Calculated properties

Within r2SCAN, GaP2Ta5 in I4/mcm is found to have a nearest-neighbour bond length d(Ta–P) of 2.54 Å and a nearest-neighbour bond length d(Ta–Ga) of 2.77 Å.
Within r2SCAN+rVV10, KTe8V5 in C2/m is found to have a formation energy of -0.64 eV atom⁻¹.
Within r2SCAN+rVV10 shifted to the HSE06 gap, C4H8N2O6U in C2/c is found to have a static refractive index n(0) of 1.76, a high-frequency dielectric constant of 3.11, a RI at 589 nm of 1.82, an optical anisotropy Δn in the long-wavelength limit of 0.141, a birefringence at 589 nm of 0.203 and an Abbe number of 15.
Within r2SCAN, AsBa2Pt4Sn3 in P-4m2 is found to have a product of resistivity and electron mean free path along the least favourable axis of 90.0 ×10⁻¹⁶ Ω m².